We ran transition-state theory on r2SCAN+rVV10 on the reaction Cu(dmap)2 → C10H23CuN2O2* + H* (by C-H scission; Cu(dmap)2 = bis(1-dimethylamino-2-propoxo)copper) on bare Ru(0001) (1.57 nm² cell, gas at 10 Pa) (remark: this method missed its lab check on sticking probabilities; assumes that the H is carried off; other bonds change too; the adsorbed molecule has a nearly broken bond) and found that its log10 of the net rate per site in s⁻¹, ignoring competing reactions (150 °C) is 4.2, its log10 of the net rate per site in s⁻¹, ignoring competing reactions (250 °C) is 4.1, its log10 of the net rate per site in s⁻¹, ignoring competing reactions (350 °C) is 4.1 and its log10 of the net rate per site in s⁻¹, ignoring competing reactions (450 °C) is 4.1.
We ran transition-state theory on r2SCAN+rVV10 on the reaction [C5H7O2]* + Ru(cymene)(chd) → [C5H7O2]Ru(cymene)* + chd (Ru(cymene)(chd) = (1,3-cyclohexadiene)(p-cymene)ruthenium) at a full inhibitor layer of acetylacetone (enol) (bound by Hacac → C5H7O2* + ½ H2; 3.4 per nm²) on clean TiN(100) (surface cell area 1.78 nm², p = 10 Pa) (remark: not checked against measurements; from a constrained structure, not a true saddle; its electronic state is in doubt; the final products' energy is unknown; with estimated vibrations) and found that its log10 of the net rate per site in s⁻¹, ignoring competing reactions (150 °C) is -58.7, its log10 of the net rate per site in s⁻¹, ignoring competing reactions (250 °C) is -48.0 and its log10 of the net rate per site in s⁻¹, ignoring competing reactions (350 °C) is -40.6.
We ran transition-state theory on rev-vdW-DF2//r2SCAN+rVV10 on the reaction MoO2Cl2 → MoO2Cl* + Cl* at a full inhibitor layer of (dimethylamino)trimethylsilane (bound by SiMe3(NMe2) → SiC5H14N* + H*; 2.7 per nm²), less one molecule per cell, on bare CoSi2(111), ending in a Si-Co-Si trilayer (1.10 nm² cell, gas at 10 Pa) (remark: not checked against measurements; from a constrained structure, not a true saddle; the product can fall back, so it assumes a further step that takes 1 s; with estimated vibrations) and found that its log10 of the net rate per site in s⁻¹, ignoring competing reactions (250 °C) is 3.8, its log10 of the net rate per site in s⁻¹, ignoring competing reactions (400 °C) is 3.2 and its log10 of the net rate per site in s⁻¹, ignoring competing reactions (550 °C) is 1.0.
We ran transition-state theory on ωB97M-V//r2SCAN+rVV10 on the reaction O-H* + Hf(NMe2)4 → O-Hf(NMe2)3* + HNMe2 (Hf(NMe2)4 = tetrakis(dimethylamido)hafnium) at a full inhibitor layer of butanoic acid (bound by nPrCOOH + OH* → C4H7O2* + H2O; 5.0 per nm²) on amorphous HfO2 with 6.7×10¹⁴ OH/cm² (surface cell area 1.19 nm², p = 10 Pa) (remark: not checked against measurements; from a constrained structure, not a true saddle; one patch of a glass that a learned potential made; the final products' energy is unknown; with estimated vibrations) and found that its log10 of the net rate per site in s⁻¹, ignoring competing reactions (150 °C) is -62.4, its log10 of the net rate per site in s⁻¹, ignoring competing reactions (250 °C) is -51.5 and its log10 of the net rate per site in s⁻¹, ignoring competing reactions (350 °C) is -44.1.
We ran transition-state theory on rev-vdW-DF2//r2SCAN+rVV10 on the reaction MoF6 → MoF4* + F* + F* at a full inhibitor layer of ethanol (bound by EtOH → C2H5O* + ½ H2; 5.9 per nm²) on bare molybdenum(110) (surface cell area 1.54 nm², p = 10 Pa) (remark: not checked against measurements; an upper limit; the adsorbed precursor is ionized, so this holds only at about one per cell; the inhibitors move aside, over an unknown barrier; with estimated vibrations) and found that its log10 of the net rate per site in s⁻¹, ignoring competing reactions (250 °C) is 4.2, its log10 of the net rate per site in s⁻¹, ignoring competing reactions (400 °C) is 4.1 and its log10 of the net rate per site in s⁻¹, ignoring competing reactions (550 °C) is 4.1.
We ran transition-state theory on r2SCAN+rVV10 on the reaction Ru(tmm)(CO)3 → Ru(tmm)(CO)2* + CO (Ru(tmm)(CO)3 = tricarbonyl(trimethylenemethane)ruthenium) at a full inhibitor layer of 1,3-diisopropylimidazol-2-ylidene (bound by IiPr + H* → C9H17N2*; 0.7 per nm²) on amorphous SiO2 with 4.1×10¹⁴ OH/cm² (surface cell area 1.45 nm², p = 10 Pa) (remark: not checked against measurements; an unconfirmed saddle; one patch of a glass that a learned potential made; the slab has a lower form; with estimated vibrations) and found that its log10 of the net rate per site in s⁻¹, ignoring competing reactions (150 °C) is -14.9, its log10 of the net rate per site in s⁻¹, ignoring competing reactions (250 °C) is -12.4 and its log10 of the net rate per site in s⁻¹, ignoring competing reactions (350 °C) is -10.6.
We ran transition-state theory on optB88-vdW//r2SCAN+rVV10 on the reaction Hf(OiPr)4 → C12H27HfO4* + H* (by C-H scission; Hf(OiPr)4 = tetraisopropoxohafnium) at a full inhibitor layer of butanethiol (bound by BuSH → C4H9S* + ½ H2; 6.1 per nm²) on bare tungsten(110) (surface cell area 1.48 nm², p = 10 Pa) (remark: not checked against measurements; from a constrained structure, not a true saddle; the final products' energy is unknown; the inhibitors move aside, over an unknown barrier; with estimated vibrations) and found that its log10 of the net rate per site in s⁻¹, ignoring competing reactions (150 °C) is -50.7, its log10 of the net rate per site in s⁻¹, ignoring competing reactions (250 °C) is -42.3 and its log10 of the net rate per site in s⁻¹, ignoring competing reactions (350 °C) is -36.5.
When the reaction C8H17S* + H2 → OctSH + H* at a full inhibitor layer of 1-octanethiol (bound by OctSH → C8H17S* + ½ H2; 6.1 per nm²) on bare copper(111) (surface cell area 1.48 nm², p = 10 Pa) is calculated with transition-state theory on rev-vdW-DF2//r2SCAN+rVV10 (remark: r2SCAN+rVV10 missed its lab check on layers' densities and losses; a higher saddle may lie on the way), the log10 of the net rate per site in s⁻¹, ignoring competing reactions (150 °C) is -14.8, the log10 of the net rate per site in s⁻¹, ignoring competing reactions (250 °C) is -10.1, the log10 of the net rate per site in s⁻¹, ignoring competing reactions (350 °C) is -7.0 and the log10 of the net rate per site in s⁻¹, ignoring competing reactions (450 °C) is -5.2.
When the reaction Si-H* + Ru(tmm)(CO)3 → Si-Ru(CO)3(tmm·H)* (Ru(tmm)(CO)3 = tricarbonyl(trimethylenemethane)ruthenium) on Si(100)-(2×1), with one OH and one H on each dimer, and every OH on the same side of the row (1.18 nm² cell, gas at 10 Pa) is calculated with transition-state theory on ωB97M-V//r2SCAN+rVV10 (remark: r2SCAN+rVV10 missed its lab check on sticking probabilities; from a constrained structure, not a true saddle; the product can fall back, so it assumes a further step that takes 1 s; with estimated vibrations), the log10 of the net rate per site in s⁻¹, ignoring competing reactions (150 °C) is -17.5, the log10 of the net rate per site in s⁻¹, ignoring competing reactions (250 °C) is -14.4, the log10 of the net rate per site in s⁻¹, ignoring competing reactions (350 °C) is -12.2 and the log10 of the net rate per site in s⁻¹, ignoring competing reactions (450 °C) is -10.7.
We ran transition-state theory on HSE06-D3(BJ)//r2SCAN+rVV10 on the reaction N-H* + Ru(PhEt)(Et-chd) → N-Ru(Et-chd)(PhEt·H)* (Ru(PhEt)(Et-chd) = (1-ethyl-1,4-cyclohexadiene)(ethylbenzene)ruthenium) on amorphous Si3N4 functionalized with fluorine at 4.3 atoms/nm² and NH at 4.3 groups/nm² (surface cell area 1.16 nm², p = 10 Pa) (remark: r2SCAN+rVV10 missed its lab check on sticking probabilities; a higher saddle may lie on the way; a lower path may exist; crowded by its periodic images; its edge-sharing tetrahedra may be unusually reactive; one patch of a glass that a learned potential made; the product can fall back, so it assumes a further step that takes 1 s; the slab has a lower form; with estimated vibrations) and found that its log10 of the net rate per site in s⁻¹, ignoring competing reactions (150 °C) is -17.6, its log10 of the net rate per site in s⁻¹, ignoring competing reactions (250 °C) is -15.1, its log10 of the net rate per site in s⁻¹, ignoring competing reactions (350 °C) is -15.1 and its log10 of the net rate per site in s⁻¹, ignoring competing reactions (450 °C) is -15.2.
We ran transition-state theory on r2SCAN+rVV10 on the reaction O-H* + MoF6 → O-MoF5* + HF at a full inhibitor layer of ethanol (bound by EtOH + OH* → C2H5O* + H2O; 5.4 per nm²) on amorphous Al2O3 with 7.2×10¹⁴ OH/cm² (surface cell area 1.11 nm², p = 10 Pa) (remark: not checked against measurements; from a constrained structure, not a true saddle; one patch of a glass that a learned potential made; the slab has a lower form; with estimated vibrations) and found that its log10 of the net rate per site in s⁻¹, ignoring competing reactions (250 °C) is 1.0, its log10 of the net rate per site in s⁻¹, ignoring competing reactions (400 °C) is 0.6 and its log10 of the net rate per site in s⁻¹, ignoring competing reactions (550 °C) is 0.3.
When the reaction MoO2(acac)* + H2 → MoHO2* + Hacac on amorphous WO3 with 4.1 OH per nm² (a model of tungsten's native oxide), carrying the product of MoO2(acac)2 → MoO2(acac)* + acac* (surface cell area 1.46 nm², p = 10 Pa) is calculated with transition-state theory on r2SCAN+rVV10 (remark: not checked against measurements; a structure isn't fully relaxed; one patch of a glass that a learned potential made; the precursor's own reaction is doubtful), the log10 of the net rate per site in s⁻¹, ignoring competing reactions (150 °C) is -11.2, the log10 of the net rate per site in s⁻¹, ignoring competing reactions (250 °C) is -8.2, the log10 of the net rate per site in s⁻¹, ignoring competing reactions (350 °C) is -6.4 and the log10 of the net rate per site in s⁻¹, ignoring competing reactions (450 °C) is -5.2.
When the reaction Ru(cymene)(chd·H)* + H2 → RuH(cymene)* + chd·H2 on amorphous Ta2O5 surface with 4.7 OH per nm², after Ru(cymene)(chd) adsorption via H transfer from O-H* to chd, giving O-Ru(cymene)(chd·H)* (surface cell area 1.27 nm², p = 10 Pa) is calculated with transition-state theory on optB88-vdW//r2SCAN+rVV10 (remark: not checked against measurements; a higher saddle may lie on the way; a lower path may exist; one patch of a glass that a learned potential made; other bonds change too; the saddle may be that of another motion; the slab has a lower form), the log10 of the net rate per site in s⁻¹, ignoring competing reactions (150 °C) is -8.4, the log10 of the net rate per site in s⁻¹, ignoring competing reactions (250 °C) is -6.1, the log10 of the net rate per site in s⁻¹, ignoring competing reactions (350 °C) is -4.6 and the log10 of the net rate per site in s⁻¹, ignoring competing reactions (450 °C) is -3.5.
When the reaction pyridine → C5H4N* + H* (by C-H scission, with the H going to the surface's N) on bare cubic TaN(100), distorted (surface cell area 1.54 nm², p = 10 Pa) is calculated with transition-state theory on optB88-vdW//r2SCAN+rVV10 (remark: r2SCAN+rVV10 missed its lab check on sticking probabilities; a structure isn't fully relaxed; its electronic state is in doubt; the ideal slab's distortion is peculiar to this cell; the product can fall back, so it assumes a further step that takes 1 s; with estimated vibrations), the log10 of the net rate per site in s⁻¹, ignoring competing reactions (150 °C) is -10.3, the log10 of the net rate per site in s⁻¹, ignoring competing reactions (250 °C) is -8.2, the log10 of the net rate per site in s⁻¹, ignoring competing reactions (350 °C) is -6.7 and the log10 of the net rate per site in s⁻¹, ignoring competing reactions (450 °C) is -5.7.
When the reaction [C4H9O3P]H* + Ru(EtCp)2 → [C4H9O3P]Ru(EtCp)* + EtCpH (Ru(EtCp)2 = bis(ethylcyclopentadienyl)ruthenium) at a full inhibitor layer of butylphosphonic acid (bound by BuPO3H2 + OH* → PC4H10O3* + H2O; 3.4 per nm²) on amorphous MoO3 surface bearing 4.1 OH groups per square nanometer, a model of the native oxide on Mo metal (surface cell area 1.46 nm², p = 10 Pa) is calculated with transition-state theory on optB88-vdW//r2SCAN+rVV10 (remark: not checked against measurements; a structure isn't fully relaxed; its electronic state is in doubt; may be too low, as electrons probably enter the slab's coarsely sampled conduction band; one patch of a glass that a learned potential made; the product can fall back, so it assumes a further step that takes 1 s; with estimated vibrations), the log10 of the net rate per site in s⁻¹, ignoring competing reactions (150 °C) is -17.3, the log10 of the net rate per site in s⁻¹, ignoring competing reactions (250 °C) is -13.9 and the log10 of the net rate per site in s⁻¹, ignoring competing reactions (350 °C) is -11.4.
When the reaction Ru(dmbd)(CO)3 → Ru(dmbd)(CO)2* + CO* (Ru(dmbd)(CO)3 = tricarbonyl(2,3-dimethylbutadiene)ruthenium) on adsorbate-free (010) face of NiSi (Miller indices referred to the Pnma cell with b shortest) (surface cell area 1.13 nm², p = 10 Pa) is calculated with transition-state theory on r2SCAN+rVV10 (remark: this method missed its lab check on sticking probabilities; a lower, reacted state exists; includes a rearrangement of the surface; the product can fall back, so it assumes a further step that takes 1 s; the slab has a lower form), the log10 of the net rate per site in s⁻¹, ignoring competing reactions (150 °C) is 4.1, the log10 of the net rate per site in s⁻¹, ignoring competing reactions (250 °C) is 4.0, the log10 of the net rate per site in s⁻¹, ignoring competing reactions (350 °C) is 3.7 and the log10 of the net rate per site in s⁻¹, ignoring competing reactions (450 °C) is 1.5.
We ran transition-state theory on optB88-vdW//r2SCAN+rVV10 on the reaction AlMe2(OiPr) → AlMe(OiPr)* + Me* (AlMe2(OiPr) = isopropoxodimethylaluminium) on amorphous RuO2 film on Ru(0001) bearing 3.8 OH/nm² (model of the native oxide on Ru) (surface cell area 1.57 nm², p = 10 Pa) (remark: r2SCAN+rVV10 missed its lab check on sticking probabilities; a higher saddle may lie on the way; a lower, reacted state exists; a structure isn't fully relaxed; its electronic state is in doubt; one patch of a glass that a learned potential made; the adsorbed molecule has a nearly broken bond; the product can fall back, so it assumes a further step that takes 1 s; the reference surface relaxed to a lower form) and found that its log10 of the net rate per site in s⁻¹, ignoring competing reactions (150 °C) is 4.3, its log10 of the net rate per site in s⁻¹, ignoring competing reactions (250 °C) is 4.0, its log10 of the net rate per site in s⁻¹, ignoring competing reactions (350 °C) is 3.6 and its log10 of the net rate per site in s⁻¹, ignoring competing reactions (450 °C) is 3.1.